Simulation summary

HgS4Zn3 (P-43m, No. 215)
functional: Stillinger-Weber (force field)
excess enthalpy over a mechanical mixture of F-43m ZnS and F-43m HgS: 9.134 meV per atom